First-principles data

compound	symmetry	theory	result
orthorhombic Mo1 Pt2 Si3 Zr3	Amm2	hybrid DFT (HSE06)	density of states N(E) averaged over approximately EF ± 0.2 eV 0.119 states/eV per atom
SrPt2As2	I4/mmm	DFT (PBEsol)	density of states N(E) averaged over approximately EF ± 0.2 eV 0.438 states/eV per atom; Voigt–Reuss–Hill shear modulus 33.19 GPa; VRH Young's modulus 90.54 GPa; C11 168.7 GPa; C12 77.99 GPa; C13 87.14 GPa
β1-Cu3Al	Fm-3m	rev-vdW-DF2	density of states N(E) averaged over approximately EF ± 0.2 eV 0.267 states/eV per atom; average electron speed at the Fermi level 11.88 10⁵ m/s
C4SiGe3	R3m	DFT (r2SCAN)	density of states N(E) averaged over approximately EF ± 0.2 eV 0.159 states/eV per atom